Simulation summary

compound  case  functional  remark  result
β-phase Si<sub>3</sub>N<sub>4</sub>(0001) at coverages of 6.0 NH<sub>2</sub> nm⁻² and 6.0 NH nm⁻²  reaction N-SiH2(NH2)* + NH3 → N-SiH(NH2)2* + H2 (co-reactant's ligand exchange; following N-H* + SiH2(NEt2)2 → N-SiH2(NEt2)* + HNEt2 and then N-SiH2(NEt2)* + NH3 → N-SiH2(NH2)* + HNEt2; the grafted Si is bonded to one NH of the surface), simulation cell of area 1.50 nm²  transition-state theory on RPBE//r2SCAN+rVV10  r2SCAN+rVV10 missed its lab check on barriers  log10 of the gas-surface reaction rate per available site (s⁻¹) at a reactant partial pressure of 1 Torr and 100 °C -19.1; log10 of the gas-surface reaction rate per available site (s⁻¹) at a reactant partial pressure of 1 Torr and 200 °C -14.8; log10 of the gas-surface reaction rate per available site (s⁻¹) at a reactant partial pressure of 1 Torr and 300 °C -11.9; log10 of the gas-surface reaction rate per available site (s⁻¹) at a reactant partial pressure of 1 Torr and 400 °C -9.9
otherwise H-covered Ge(001)-2×1  reaction SiH2Br2(g) → SiH2Br* + Br* (dissociative adsorption) at the two atoms of one dimer (bare Ge and bare Ge), 2.56 nm² cell  transition-state theory on rev-vdW-DF2//r2SCAN+rVV10  r2SCAN+rVV10 missed its lab check on barriers; a barrierless path may exist  log10 of the rate in s⁻¹ per unoccupied site for gas-phase reactant at 1 Torr crossing the barrier at 300 °C 1.3; log10 of the rate in s⁻¹ per unoccupied site for gas-phase reactant at 1 Torr crossing the barrier at 400 °C 1.2; log10 of the rate in s⁻¹ per unoccupied site for gas-phase reactant at 1 Torr crossing the barrier at 500 °C 1.2; log₁₀ of the first-order rate constant for reaction from the adsorbed state, in s⁻¹, at 300 °C 9.6; log₁₀ of the first-order rate constant for reaction from the adsorbed state, in s⁻¹, at 400 °C 9.9; log₁₀ of the first-order rate constant for reaction from the adsorbed state, in s⁻¹, at 500 °C 10.1
amorphous SiO2 with 4.1 F per nm²  etch step (*O)2SiF2 + CF2(g) → (*O)SiF2-CF2-*O (CF2 inserting into the Si-O back bond; once the site has reacted with 1 HF), at a site with one Si that starts bonded to F at 1.56, F at 1.57, O at 1.60 and O at 1.60 Å, whose 1.60 Å bond breaks, 1.45 nm² cell  transition-state theory on RPBE//r2SCAN+rVV10  r2SCAN+rVV10 missed its lab check on barriers; one patch of a glass that a learned potential made; one site of one small amorphous model; the surface is metastable, as it has a lower form  log10 of the forward rate per vacant site (s⁻¹) from the gas at a reactant partial pressure of 1 Torr and 25 °C -15.4; log10 of the forward rate per vacant site (s⁻¹) from the gas at a reactant partial pressure of 1 Torr and 250 °C -8.4; log10 of the forward rate per vacant site (s⁻¹) from the gas at a reactant partial pressure of 1 Torr and 600 °C -4.6
F/Si(111) at a coverage of one F on every top-layer Si atom  etch step (*Si)2SiF2 + Br2(g) → (*Si)SiBrF2 + *SiBr (Br2 breaking the Si-Si back bond; once the site has reacted with 1 F2), in-plane cell area of 1.15 nm²  transition-state theory on RPBE//r2SCAN+rVV10  r2SCAN+rVV10 missed its lab check on barriers; a lower path may exist; an adsorbed atom starts beneath the surface  log10 of the forward rate per vacant site (s⁻¹) from the gas at a reactant partial pressure of 1 Torr and 25 °C -17.7; log10 of the forward rate per vacant site (s⁻¹) from the gas at a reactant partial pressure of 1 Torr and 250 °C -9.2; log10 of the forward rate per vacant site (s⁻¹) from the gas at a reactant partial pressure of 1 Torr and 600 °C -4.5